[DFT-r2SCAN] tetragonal potassium lithium telluride (KLiTe) (P4/nmm, tetragonal): mass density = 3.20 g/cm3, ΔE vs. competing phases = -57 meV/atom, energy of cohesion = 2.83 eV/atom
[DFT-r2SCAN] rhombohedral rubidium platinum germanide (RbPt4Ge2) (R-3m, rhombohedral): bulk elastic modulus = 77 GPa